We ran r2SCAN on tetragonal Ba2ScPaO6 (No. 87) and found that its formation energy from the elements is -3.65 eV per atom.
When orthorhombic BaNiSn4 (No. 63) is calculated with r2SCAN, the formation energy from the elements is -0.34 eV per atom.
We ran PBEsol on tetragonal YIr2BeSi (No. 107) and found that its formation energy from the elements is -0.91 eV per atom.
We ran r2SCAN+rVV10 on monoclinic Cu2ZrCl6 (No. 12) and found that its formation energy from the elements is -1.48 eV per atom.
We ran r2SCAN on tetragonal Ca3Cu2O4Cl2 (No. 139) and found that its formation energy from the elements is -2.23 eV per atom.
When orthorhombic LuAcS3 (No. 62) is calculated with PBEsol, the formation energy from the elements is -2.17 eV per atom.
When orthorhombic H5O2F (No. 18) is calculated with r2SCAN, the formation energy from the elements is -1.18 eV per atom.
We ran r2SCAN on tetragonal ThPd2Ge2 (No. 129) and found that its formation energy from the elements is -0.83 eV per atom.